Simulation summary

An O atom (bonded to 1 In, 1 Ga and 1 Zn; 2.74 Å from the defect) at interstitial H (charge +1; as a hydroxyl; nearest metals Zn at 2.4 Å, In at 2.5 Å, In at 2.7 Å, In at 2.7 Å and Zn at 3.6 Å) in InGaZnO4 in a low-density amorphous state at 5.24 g/cm³ was studied in LAK on r2SCAN geometries (remark: such values missed their lab check; a learned potential made the glass), where its ¹⁷O quadrupole coupling C_Q (eQV_zz/h) equals 4.91 MHz.